crystal & symmetry & method & remark & result \\
\hline
AlCo$_{6}$Ge & No. 123 & r2SCAN meta-GGA & - & percentage lattice strain Δa/a at 1% volume dilatation 0.33; Δc/c (%) per 1% ΔV/V 0.35 \\
half-Heusler NiYSb & - & r2SCAN+SOC & The undoped crystal's own electrons and holes change the coefficient by 10 μV/K or more up to 10¹⁹ per cm³ at 600 K and up to 10²⁰ at 900 K, and the second set's often at heavier doping and lower temperature too. Those values hang on the gap, and on giving electrons and holes the same relaxation time. HSE06 gives these bands a gap of 0.39 eV & Seebeck coefficient at zero doping and T = 300 K 155 μV/K; Seebeck coefficient at zero doping and T = 600 K 54 μV/K; Seebeck coefficient at zero doping and T = 900 K 21 μV/K \\
Y3GaS6 & Cmc21 & r2SCAN meta-GGA & - & single-axis rms displacement u$_{rms}$ (Y, 0 K) 0.040 Å; single-axis rms displacement u$_{rms}$ (Ga, 0 K) 0.043 Å; single-axis rms displacement u$_{rms}$ (S, 0 K) 0.051 Å \\
Zn$_{2}$CuCa$_{2}$P$_{3}$ & No. 194 & r2SCAN+SOC & The undoped crystal's own electrons and holes change the coefficient by 10 μV/K or more up to 10¹⁹ per cm³ at 600 K and up to 10¹⁹ at 900 K, and the second set's often at heavier doping and lower temperature too. Those values hang on the gap, and on giving electrons and holes the same relaxation time. r2SCAN usually makes a gap too narrow. HSE06 gives these bands a gap of 0.88 eV & conductivity-to-relaxation-time ratio (undoped, a direction, 300 K) 0.0011 ×10¹⁸ per Ω m s; conductivity-to-relaxation-time ratio (undoped, a direction, 600 K) 0.22 ×10¹⁸ per Ω m s; conductivity-to-relaxation-time ratio (undoped, a direction, 900 K) 1.7 ×10¹⁸ per Ω m s \\